{"formula": "Cu2CoGeSe4", "sg": "Pmn2_1, #31", "xc": "DFT (r2SCAN)", "absolute value of the nuclear quadrupole coupling constant of cobalt [MHz]": 19.7, "highest-frequency Co NQR line [MHz]": 4.18, "germanium electric field gradient (Vzz) [×10²¹ V/m²]": 0.79, "η of the EFG at Ge": 0.51, "absolute value of the nuclear quadrupole coupling constant of germanium [MHz]": 3.72, "highest-frequency Ge NQR line [MHz]": 0.607}
{"formula": "La2Zn4AlGe3", "sg": "P-4m2", "xc": "DFT (r2SCAN)", "shear modulus G [GPa]": 39.8, "modulus of elasticity [GPa]": 102, "Poisson's coefficient ν": 0.29, "density [g/cm^3]": 6.61, "bulk modulus under hydrostatic loading [GPa]": 78.9, "A^U": 0.41}
{"formula": "C7H6Cl2N2O", "sg": "P2_1/c, #14", "xc": "r2SCAN+rVV10", "average volume of carbon atoms by Bader partitioning [Å3]": 9.7, "average volume of hydrogen atoms by Bader partitioning [Å3]": 4.8, "average volume of oxygen atoms by Bader partitioning [Å3]": 17.3, "average volume of nitrogen atoms by Bader partitioning [Å3]": 13.9, "average volume of chlorine atoms by Bader partitioning [Å3]": 29.6}
{"formula": "Er4PdGa12", "sg": "Im-3m, #229", "xc": "DFT (r2SCAN)", "nearest-neighbour Pd–Ga distance [Å]": 2.53, "Ga–Ga nearest-neighbor distance [Å]": 2.74, "nearest-neighbour Er–Ga distance [Å]": 3.01}
{"formula": "Mn8Ga4CN3", "sg": "P-3m1, #164", "xc": "DFT (r2SCAN)", "bulk elastic modulus [GPa]": 93}
{"formula": "Ba2PdCl6", "sg": "P2_1/c, #14", "xc": "r2SCAN+rVV10", "nearest-neighbour Pd–Cl distance [Å]": 2.31, "nearest-neighbour Ba–Cl distance [Å]": 3.03}
{"formula": "Rb4K2BiAs", "sg": "P-6m2", "xc": "r2SCAN + spin-orbit coupling", "spin splitting ΔEVB [meV]": 0.00, "magnitude of the conduction-band spin splitting [meV]": 0.00}
{"formula": "Fe2Co4GaSi", "sg": "R-3m, #166", "xc": "DFT (r2SCAN)", "real dielectric function ε1(633 nm)": 17, "absorptive part ε2 of the complex permittivity for 633 nm light": 31}
{"formula": "MnPd4Au4", "sg": "I4/mmm", "xc": "DFT (r2SCAN)", "remark": "metallic, and in good metals electrons carry most of the heat", "B/G": 3.58, "longitudinal sound velocity [km s⁻¹]": 3.90, "vt [km s⁻¹]": 1.76, "Debye sound velocity vD [km s⁻¹]": 1.99, "Debye temperature [K]": 235, "minimum lattice contribution to the thermal conductivity [W m⁻¹ K⁻¹]": 0.65}
{"formula": "PuTc2Ge2C", "sg": "P4/mmm, #123", "xc": "DFT (r2SCAN)", "real dielectric function ε1(633 nm)": 5.7, "absorptive part ε2 of the complex permittivity for 633 nm light": 21}
{"formula": "VPd6In", "sg": "P4/mmm, #123", "xc": "DFT (r2SCAN)", "bulk elastic modulus [GPa]": 171}
{"formula": "Rb2LiPbI5", "sg": "Cmc21", "xc": "r2SCAN+rVV10", "average QTAIM charge of Rb [e]": 0.83, "average QTAIM charge of Li [e]": 0.89, "average QTAIM charge of Pb [e]": 1.02, "average QTAIM charge of I [e]": -0.71}
{"formula": "BaGdAgSe3", "sg": "Cmcm, #63", "xc": "hybrid DFT (HSE06)", "calculated smallest direct gap [eV]": 2.38}
{"formula": "Sr3IrIn", "sg": "Pmmn, #59", "xc": "DFT (r2SCAN)", "nearest-neighbour Ir–In distance [Å]": 2.66, "nearest-neighbour Sr–Ir distance [Å]": 3.01}
{"formula": "Ca6GaN5", "sg": "P6_3/mcm, #193", "xc": "DFT (r2SCAN)", "absolute value of the nuclear quadrupole coupling constant of gallium [MHz]": 92.5, "highest-frequency Ga NQR line [MHz]": 46.2}
{"formula": "FeNi2Zn", "sg": "P4/mmm", "xc": "hybrid DFT (HSE06)", "calculated energy gap [eV]": 0.00}